Computed values

r2SCAN+rVV10 gives the reaction O-H* + SiMe3(NMe2) → O-SiMe3* + HNMe2 (SiMe3(NMe2) = (dimethylamino)trimethylsilane) on methylated amorphous SiO2 (a model of SiOCH), with 2.8 Si-CH3 and 1.4 OH per nm² (1.45 nm² cell) (remark: this method missed its lab check on barriers; one patch of a glass that a learned potential made; the slab may have a lower form) an activation barrier (from the adsorbed state) of 0.56 eV and a transition-state energy (relative to the separated reactants) of -0.28 eV.
B2GP-PLYP-D3(BJ)//ωB97X-D3(BJ) gives gaseous Nb(NEt2)2⁻ (triplet, anion of: bis(diethylamido)niobium) (remark: the singlet is spin-contaminated, so the true gap is probably about twice this; spin-contaminated) an electronic energy of the singlet relative to the triplet of 0.01 eV.
scalar-relativistic LDA predicts that an isolated pair of neutral Ar and Ni atoms (lowest electronic state found, head-on collision, by centre-of-mass energy) (remark: not checked against measurements) has a distance of closest approach (at 1 eV) of 1.660 Å, a distance of closest approach (at 3 eV) of 1.542 Å, a distance of closest approach (at 10 eV) of 1.357 Å, a distance of closest approach (at 30 eV) of 1.147 Å, a distance of closest approach (at 100 eV) of 0.894 Å and a distance of closest approach (at 300 eV) of 0.691 Å.
PBE0-D3(BJ)//ωB97X-D3(BJ) predicts that the gas-phase ion-pair formation e⁻ + Ge(CH2SiMe3)Cl3 → GeCl3⁻ + CH2SiMe3⁺ (rearranged) + e⁻ (remark: not checked against measurements) has a thermochemical threshold energy at 0 K of 5.98 eV.
LAK + Landauer transport gives Sn substituting for Ru at the Σ3 (112)[1-10] symmetric tilt grain boundary in CsCl-type RuAl (4.59 solute atoms per nm²) (remark: the same calculation in r2SCAN missed its lab check on pure metals' clean boundaries; the solute changed the boundary's structure; may not be converged) a specific resistance added to the clean boundary's of 1.15 fΩ m², a specific resistance of 1.84 fΩ m², a mean electron reflection probability of 71.5 % and a Landauer conductance per area of 0.3881 ×10¹⁵ S/m².
r2SCAN+rVV10 gives a Cl atom (in Cl2Hf; bonded to Hf) of the adsorbed product of the step O-H* + O-HfCl3* → (O)2HfCl2* + HCl (earlier: HfCl4 binds at O-H and loses Cl as HCl) on OH-terminated m-HfO$_{2}$(-111) (terminal OH: 2.3 nm⁻², bridging OH: 2.3 nm⁻²) (coverage 0.76 per nm²) (remark: the product may have lower forms) a bond length Cl-Hf of 2.35 Å and a height above the adsorbate-free surface's top heavy atom of 2.4 Å.
r2SCAN ΔSCF on r2SCAN+rVV10 geometries gives an O atom (in C6H15O3Si; bonded to C and Si; one of 2 alike) of reacted Si(OEt)4 (split into C6H15O3Si (on Mo and O) and C2H5O (on Mo)) on Mo(110), with half a layer of O in threefold hollows (2×1) (coverage 0.89 per nm²) (remark: not checked against measurements; other products may be lower; the hole is probably overscreened in this small cell) a core-level O 1s binding-energy shift (relative to O bonded to C and Si in gaseous Si(OEt)4, after adding the adsorbate-free surface's work function) of 0.10 eV and a final-state (screening) part of the O 1s shift (relative to O bonded to C and Si in gaseous Si(OEt)4, after adding the adsorbate-free surface's work function) of -1.47 eV.
ωB97M-V/SMD//B3LYP-D4 predicts that the intermediate in the aqueous cleavage of the Ge-H bond of GeH(GeH3)2-H (a cluster model of germanium) by OH⁻ (6 further explicit waters, etchant at 1 mol/L, direct path with no adduct; at this point: with the bond broken and a new group on the center) has an intrinsic atomic orbital charge on the central Ge of 0.56 e, an intrinsic atomic orbital charge on the leaving H of -0.55 e and a Ge-O Wiberg bond order (new bond) of 0.73.
ωB97M-V//ωB97X-D3(BJ) predicts that gaseous MoCl4(OtBu)⁻ (anion of: (tert-butoxo)tetrachloromolybdenum) has a ground-state spin multiplicity of 3.
LDA on r2SCAN+rVV10 geometries gives an unsupported ultrathin film of alpha-phase Al$_{2}$O$_{3}$ (corundum, R-3c) consisting of 8 cation layers parallel to (0001) (indexed on a 4.8 × 4.8 × 13.0 Å cell, with 1 × (3 O replaced by 2 N) on each face per 20 Å² cell) (remark: not checked against measurements; it may have no barrier to the lower form; only metastable) a surface energy (mean of both faces, relative to the crystal and free NH3 and H2O at 0 K) of 8.15 J/m², an energy relative to the bulk α (corundum, R-3c) phase and free NH3 and H2O at 0 K of 1241.8 meV per cation, an energy change from the bare film (per 3 O replaced by 2 N, taking up NH3 and giving off H2O, negative if favorable) of 7.464 eV and a magnitude of the difference between its faces' vacuum levels of 1.15 eV.
HSE06 on r2SCAN geometries gives an H atom (neighbours Zn at 1.70 Å (which has 4 O), Zn at 1.83 Å (5 O); nearest O at 2.48 and 2.57 Å) at interstitial H (charge 0; as H on metal; nearest metals Zn at 1.7 Å, Zn at 1.8 Å, Ga at 2.9 Å, Zn at 3.4 Å and Zn at 3.5 Å) in a-InGaZnO$_{4}$ (cooling rate 3 K/ps) (remark: a learned potential made the glass; this form is never the stable one in HSE06) an isotropic ¹H hyperfine coupling of 779 MHz, a principal ¹H hyperfine value (smallest in size) of 778 MHz, a principal ¹H hyperfine value (middle in size) of 779 MHz and a principal ¹H hyperfine value (largest in size) of 782 MHz.
RPBE on r2SCAN geometries predicts that Re-for-W substitution in amorphous W$_{2}$N (mean over sites) (remark: not checked against measurements; a learned potential made the glass; sites were chosen for an easy hop of the host's atom) has a binding energy to a neighbouring W vacancy (positive if they attract) of 0.08 eV, a barrier to hop into a neighbouring W vacancy of 1.85 eV and an activation energy of the vacancy hop relative to W's own (barrier difference less binding) of 0.17 eV.
HISS predicts that a threefold-coordinated N with a dangling bond (bonded to three Ga) near SiO$_{2}$/GaN interfaces on polar GaN faces (0.9 Å into the GaN from interface 2, the N face, (000-1), of GaN against SiO2, total charge 0, reaction: N• + H2 → N-H + H) (remark: one path at one site in one model; a higher saddle may be missing; not checked against measurements) has a forward barrier of 1.04 eV and a reverse barrier of 1.52 eV.
harmonic transition-state theory on optB88-vdW//rev-vdW-DF2 predicts that cyclo[CCH$_{2}$CH$_{2}$CH(O)CHCH$_{2}$CH$_{2}$CH]* + O* → cyclo[CCH(O)CH$_{2}$CH$_{2}$CCHCH$_{2}$CH$_{2}$]* + OH* on Rh(111) (remark: the same calculation in rev-vdW-DF2 missed its lab check on barriers) has a log10 of the forward rate constant in s⁻¹ (200 °C, per site at unit coverages) of 1.9, a log10 of the forward rate constant in s⁻¹ (300 °C, per site at unit coverages) of 3.9, a log10 of the forward rate constant in s⁻¹ (400 °C, per site at unit coverages) of 5.3 and a log10 of the backward rate constant in s⁻¹ (300 °C, per site at unit coverages) of 2.7.
r2SCAN with HSE06 band edges gives W on Li's site in ferroelectric LiTaO3 in R3c (remark: an unsure finite-size correction; such peaks were too low in GaN) an emission peak if radiative (hole capture at charge +4) of 2.03 eV.
HSE06-D3(BJ)//r2SCAN+rVV10 with a ωB97M-V cluster correction gives the reaction SiHCl3(g) → SiHCl2* + Cl* (dissociative adsorption; SiHCl2 goes to the P atom and Cl to the Si atom) at the two atoms of one dimer (bare Si and bare P) on 2×1-reconstructed Si(001), otherwise H-terminated (2.36 nm² cell) (remark: not checked against measurements) an adsorption energy before reaction (negative if bound) of -0.50 eV.